According to r2SCAN+rVV10, Rb$_{4}$Ce$_{3}$ThS$_{8}$ [R$\bar{3}$m, No. 166] has an electron occupation of the 4p subshell per rubidium atom of 6.0, a DOS-weighted average of E − E$_{F}$ over occupied Rb 4p states of -12.78 eV, an electron occupation of the 5d subshell per cerium atom of 1.8, an electron occupation of the 4f subshell per cerium atom of 1.3, a DOS-weighted average of E − E$_{F}$ over occupied Ce 4f states of -1.04 eV and an electron occupation of the 6d subshell per thorium atom of 2.3.